Computed values

At the hybrid DFT (HSE06) level, In4N2PAs (space group I-4) (biaxially strained by +1.5% in the (001) plane) shows a calculated bandgap energy of 0.27 eV.
At the LAK level, Al2Si (space group P4/nmm) shows an average DOS within approximately ±0.2 eV of the Fermi level of 0.384 states/eV per atom.
At the MACE-MPA-0 (machine-learned potential) level, Pb4SnSe2Te3 (space group R3m) (biaxially strained by -4.5% in the (0001) plane) (remark: without LO-TO splitting) shows a highest-frequency Γ mode without LO–TO splitting of 156 cm-1.
According to hybrid DFT (HSE06), TaIrRhAl (space group I-4m2) has a heat of formation of -1.00 eV/atom.
At the DFT-PBEsol level, InGaAl3P5 (space group R3m) shows a minimum optical phonon frequency ω_min at the Γ point (imaginary modes negative) of 50.20 cm-1.
At the MACE-MPA-0 (machine-learned potential) level, Be2Cd3Se5 (space group R3m) shows a cell volume per atom of 24.5 A^3/atom.
According to hybrid DFT (HSE06), Ga5AlN2Sb4 (space group P3m1) (remark: doubtful: it includes the strain energy of another functional's geometry) has a heat of formation of 0.13 eV/atom.
At the DFT (LDA) level, CaNi4S4O4 (space group C2/m) shows an average DOS within approximately ±0.4 eV of the Fermi level of 0.492 states/eV per atom.
According to DFT-PBEsol, Zr2VFe3 (space group R-3m) (at p = 16 GPa) (remark: without LO-TO splitting) has a highest-frequency Γ mode without LO–TO splitting of 381 cm-1.
At the DFT (r2SCAN) level, Cu2CdSiS4 (space group I-42m) shows an electron effective mass of 0.21 mₑ.
According to OFR2, AgIn3P2Se2 (space group P-4m2) has a cell volume per atom of 26.4 A^3/atom.
At the SevenNet-0 (machine-learned potential) level, Sc2Se3 (space group Pnma) (+4.5% biaxial strain in the (001) plane) shows an E_strain of 19.99 meV per atom and a mean in-plane normal stress in the tension-positive convention of 3.107 GPa.